At the revPBE+SOC level, Al₃Sn (100) (I4/mmm, tetragonal) (thickness t = 10.6 Å) (remark: doubtful: it includes the strain energy of another functional's geometry) shows a surface formation energy of 0.4 J/m².
At the AM05 level, InAl₃ (0001) (P6₃/mmc, hexagonal) (thickness t = 10.3 Å) (remark: doubtful: it includes the strain energy of another functional's geometry) shows a surface formation energy of 0.7 J/m².
At the DFT-PBE level, rutile VO₂ (001) (P4₂/mnm, tetragonal) (thickness t = 7.1 Å) shows a surface formation energy of 1.2 J/m².
At the PET-OMat-S (machine-learned potential) level, NbW₂ (001) (I4/mmm, tetragonal) (thickness t = 9.7 Å) shows a surface formation energy of 4.2 J/m².
According to DFT-PBE, trigonal LiNbO₃ (11-20) (thickness t = 5.1 Å) (remark: doubtful: it includes the strain energy of another functional's geometry) has a surface formation energy of 0.8 J/m².
At the RPBE level, GaAlSb₂ (11-20) (R3m, rhombohedral) (thickness t = 4.4 Å) (remark: doubtful: it includes the strain energy of another functional's geometry) shows a surface formation energy of 0.3 J/m².
According to DFT-PBE, HfCoNiSi₂ (100) (I-4m2, tetragonal) (thickness t = 7.5 Å) has a surface formation energy of 2.3 J/m².
At the DFT-PBEsol level, Ba₂CdAs₂ (100) (Cmc2₁, orthorhombic) (thickness t = 9.1 Å) shows a surface formation energy of 0.8 J/m².
At the DFT (LDA) level, the (010) surface of Cd2ZnSTe2 (Imm2) (8.6 Å film) shows a surface formation energy of 0.4 J/m².
According to r2SCAN+SOC, W₂MoSi₆ (100) (C2/m, monoclinic) (thickness t = 3.9 Å) (remark: doubtful: it includes the strain energy of another functional's geometry) has a surface formation energy of 2.4 J/m².
According to PET-OMAD-S (machine-learned potential), TiMoAl₆ (010) (C2/m, monoclinic) (thickness t = 7.6 Å) has a surface formation energy of 1.9 J/m².
At the DFT (r2SCAN) level, YSc₂N₃ (001) (Immm, orthorhombic) (thickness t = 4.9 Å) shows a surface formation energy of 3.5 J/m².